DFT results

## MoW₂C₃ in Cm, monoclinic
DFT (PBEsol) results
bulk modulus: 397 GPa